DFT results

At the hybrid DFT (HSE06) level, a vacant O site near the interface of SiO2 on the (110) surface of Si0.75Ge0.25 strained to Si (5.1 Å from interface 1 in a-SiO2, coordinated by 2 Si) (remark: one site in one model; one charge is only metastable; the carrier is trapped on other atoms nearby; its rebonding leaves an atom further out short of a bond; the defect moves or rebonds away from this site; this method missed its lab check; includes rebonding) shows a vertical CTL from q = +1 to q = 0 with respect to the Si0.75Ge0.25 VBM of 0.74 eV, a reorganisation energy released in charge state 0 after vertical charge transition from +1 of 1.98 eV and a ΔQ (+1/0) of 13.1 amu^½ Å.